Calculated properties

Mn2Rh3Ge in P-3m1
functional: a learned potential
energy of the lowest competing structure found in a search relative to this crystal (both relaxed with a machine-learning potential, not DFT): 15 meV per atom

YZrPt4 in Amm2
functional: a learned potential
energy of the lowest competing structure found in a search relative to this crystal (both relaxed with a machine-learning potential, not DFT): -49 meV per atom

ZrMn4P2 in P4_2/mnm
functional: a learned potential
energy of the lowest competing structure found in a search relative to this crystal (both relaxed with a machine-learning potential, not DFT): 130 meV per atom

BaS2O7 in Imm2
functional: a learned potential
energy of the lowest competing structure found in a search relative to this crystal (both relaxed with a machine-learning potential, not DFT): -104 meV per atom